First-principles data

Formula, Space group, Case, Functional, Remark, Result
bare α-Al2O3(0001), -, "surface O atom (bonded to 5 Al; 2.2 Å below the adsorbate-free surface's top heavy atom; one of 2 alike) beside intact adsorbed MgCp2, coverage 0.73 per nm²", r2SCAN+rVV10, "partly dissociated, with a bond stretched by over 18%", length of the shortest oxygen–aluminum bond 1.87 Å; length of the longest oxygen–aluminum bond 2.16 Å
bond scission of adsorbed CHCHCH(O)CHCCC that gives CCHCH(O)CHCCC* and H* on ruthenium (10-11), -, -, harmonic transition-state theory on RPBE//rev-vdW-DF2, -, "log10 k_fwd (s⁻¹) at 200 °C 11.7; log10 k_fwd (s⁻¹) at 300 °C 12.0; log10 k_fwd (s⁻¹) at 400 °C 12.2; log10 kb (s⁻¹ per site, unit coverages) at 300 °C 5.1"
Si2N2O, Cmc21, "vacancy of O next to interstitial H, charge +1, Cs symmetry, local vibrational mode: the 2nd highest of 2, a bend or wag of H across its bonds to Si and Si, in a phonon gap", RPBE at r2SCAN's lattice, "its lab check passed, but had no case like this; the H fills the vacancy", harmonic vibrational frequency 805 cm^-1
BN, F-43m, "vacancy of B next to interstitial H, charge -2, atom: N with 3 B at 1.47 to 1.48 Å, 1.7 Å from the defect", PBEsol ΔSCF on r2SCAN geometries, such values missed their lab check, N 1s core-level binding energy shift from the defect-free crystal -3.42 eV
bare TiN(100), -, "reaction HfCp2Me2 → Hf(C5H5)Me2* + C5H5* (HfCp2Me2 = bis(cyclopentadienyl)dimethylhafnium), 1.16 nm² cell", r2SCAN+rVV10, -, smallest of the 5 scissile hafnium–carbon bond distances at the transition state 2.38 Å; longest hafnium–carbon distance in the transition state among the 5 such bonds broken in the reaction 3.46 Å; lower bound on the imaginary frequency of the transition state 56 cm^-1; ZPE contribution to the energy of the transition state measured from the separated reactants 0.01 eV
gas-phase dissociation GaMe2(OSiH3)⁻ → GaMe2 + SiH3O⁻, -, -, ωB97M-V//ωB97X-D3(BJ), not checked against measurements, 0 K dissociation energy 1.96 eV
amorphous InGaZnO4 of low density (5.24 g/cm³), -, "In atom (bonded to 4 O; 1.81 Å from the defect) at an O vacancy (charge +2; the missing O was bonded to 1 In, 1 Ga and 1 Zn; nearest metals In at 1.8 Å, Zn at 2.1 Å, Ga at 2.5 Å, Zn at 2.8 Å and Zn at 3.1 Å)", HSE06 on r2SCAN geometries, "such values missed their lab check, which had only other elements; a learned potential made the glass; includes a lasting rearrangement of the glass", ¹¹⁵In quadrupolar coupling constant C_Q -157 MHz
CH2NH2* → CH2* + NH2* on Hf/N-terminated HfN(100), -, -, rev-vdW-DF2, this method missed its lab check; the program warned about an electronic state, "forward barrier Ea,fwd, referenced to the adsorbed reactant 1.12 eV"
surface obtained by adding 5.1 HF units per nm² to clean Si(100) with p(2×2) dimer buckling, -, "recoil ejection of H from the surface, T = 0 K, cell area A = 1.18 nm², E_recoil = 3.707 eV, outward and ⊥ surface, outermost H bound to 1 surface Si, single trajectory", r2SCAN molecular dynamics, -, potential energy gained by the system at time 2.14 fs 1.14 eV; potential energy gained by the system at time 4.98 fs 2.55 eV; potential energy gained by the system at time 9.32 fs 3.15 eV; potential energy gained by the system at time 15.59 fs 3.40 eV
the gas-phase dissociative ionization e⁻ + CBr2I2 → CBrI2 + Br⁺ + 2 e⁻, -, -, PBE0-D3(BJ)//ωB97X-D3(BJ), -, thermodynamic threshold (T = 0 K) 13.86 eV
N on O's site in a stack of orthorhombic Hf0.5Zr0.5O2 between W(001) electrodes, -, "1.9 Å from the electrode's outer plane at interface 1, at a site bonded to 2 Hf + 1 W, 7.5×10¹³ per cm²", DFT-r2SCAN, one site in one model, "defect-induced gain in Bader electrons of the electrode -0.22; distance from the N atom to its nearest bonded neighbour, W 1.91 Å; Bader effective charge of the N atom (negative = electrons gained) -1.61 e"
"dissociative electron ionisation of an isolated ReBr4 molecule into ReBr3⁺, atomic bromine and 2 outgoing electrons", -, -, CCSD(T)//ωB97X-D3(BJ), not checked against measurements, thermodynamic threshold (T = 0 K) 10.62 eV
a-HfO2 (6.7 OH/nm²), -, "(tert-butyl)phosphine adsorbed, cell footprint 1.19 nm²", transition-state theory on optB88-vdW//r2SCAN+rVV10, not checked against measurements; one patch of a glass that a learned potential made, Arrhenius activation energy for molecular desorption (250 °C) 0.97 eV; decadic logarithm of the molecular desorption rate constant in s⁻¹ at 150 °C 5.4; decadic logarithm of the molecular desorption rate constant in s⁻¹ at 250 °C 7.7; decadic logarithm of the molecular desorption rate constant in s⁻¹ at 350 °C 9.1; decadic logarithm of the molecular desorption rate constant in s⁻¹ at 450 °C 10.2
hexagonal GaN, P6_3mc, "wurtzite, uniaxial compression along [2-1-10], all other stress components relaxed", DFT-r2SCAN, past the first instability in r2SCAN, deformation energy (26.8% compressive strain) 1324.5 meV/atom; deformation energy (27.4% compressive strain) 1400.6 meV/atom
gas-phase reaction Al(C2H5)2(dmap) → Al(C2H5)(dmap) + C2H5, -, dmap: 1-dimethylamino-2-propoxide, CCSD(T)//PBE0-D3(BJ), not checked against measurements, reaction enthalpy at 298 K 337.4 kJ/mol
gas-phase dissociative ionization e⁻ + Ir(EtCp)2 → Ir(EtCp) + EtCp⁺ + 2 e⁻, -, -, ωB97M-V//ωB97X-D3(BJ), not checked against measurements; a ground state's spin is unsure, thermodynamic threshold (T = 0 K) 12.56 eV
amorphous Ga2O3, -, "Ga atom (bonded to 4 O at 1.83 to 1.90 Å), defect-free, quenched sample 4", DFT-r2SCAN, such values missed their lab check; a learned potential made the glass, nuclear quadrupole coupling constant C_Q of ⁷¹Ga 13.4 MHz; electric field gradient asymmetry parameter 0.59
single adatom of Cu on Ta(110) with one quarter of its top-layer sites taken by Ti, -, -, transition-state theory on PBEsol, not checked against measurements; the added element's arrangement is assumed, jump rate per path along the easiest diffusion direction at 25 °C 1.4e+06 s⁻¹; jump rate per path along the easiest diffusion direction at 100 °C 2.3e+07 s⁻¹; jump rate per path along the easiest diffusion direction at 250 °C 5.8e+08 s⁻¹; jump rate per path along the easiest diffusion direction at 400 °C 3.4e+09 s⁻¹
gaseous Ca(OH), -, name: hydroxocalcium, ωB97X-D3(BJ), -, stockholder (Hirshfeld) charge on Ca 0.42 e; hydroxo ligand Hirshfeld charge q(OH) -0.42 e; Hirshfeld spin population on the Ca atom 0.99; Hirshfeld spin density on the hydroxide ligand 0.01
the reaction cyclo[CCCH2CH2CHCCH2CH]* → CCH2CH2CHCCH2CHC* on Ir(211), -, -, harmonic transition-state theory on r2SCAN+rVV10//rev-vdW-DF2, the same calculation in rev-vdW-DF2 missed its lab check on barriers, "log10 k_fwd (s⁻¹) at 200 °C 4.2; log10 k_fwd (s⁻¹) at 300 °C 5.8; log10 k_fwd (s⁻¹) at 400 °C 6.9; log10 kb(300 °C) in s⁻¹, backward reaction 2.8"
a shorted capacitor of wurtzite Al0.67Sc0.33N (0001) between Al(111) electrodes, -, "8 cation planes thick, ordered alloy with zigzag chains of the rarer cation, fcc Al strained to fit the film, abrupt single-domain model", r2SCAN+rVV10, not checked against measurements; an electrode reconstructed, out-of-plane polarisation at the film centre normalised to the bulk value 101 %
substitutional Al on the Ta site in amorphous Ta50N32O18, -, mean of the per-site values, RPBE on r2SCAN geometries, not checked against measurements; a learned potential made the glass; some hops don't start from their lowest state; sites were chosen for an easy hop of the host's atom, "dopant–vacancy pair binding energy, adjacent Ta vacancy, positive if attractive 0.34 eV"
amorphous InGaO_x (In/Ga = 1/1), -, "O atom (bonded to 2 In and 2 Ga; 2.71 Å from the defect) at interstitial H (charge +1; as a hydroxyl; nearest metals Ga at 2.5 Å, Ga at 2.6 Å, In at 2.7 Å, In at 3.0 Å and In at 3.0 Å)", HSE06 on r2SCAN geometries, "such values missed their lab check; a learned potential made the glass; the sign means little, as η is near 1", ¹⁷O C_Q -2.96 MHz
"rearranged, fluorinated (10-10) surface of wurtzite ZnO with fluorine on it, after adsorbing 3.0 molecules of HF per square nanometer", -, "reaction HF(g) → HF(surface, split or whole), simulation cell with a 1.34 nm² cross-section parallel to the surface", RPBE//r2SCAN+rVV10, "not checked against measurements; a rebuilt layer, which a real surface needn't reach", "ΔEr averaged over coverage from 0 to this value -0.50 eV; incremental reaction energy, averaged from 1.5 per nm² up to this coverage -0.27 eV"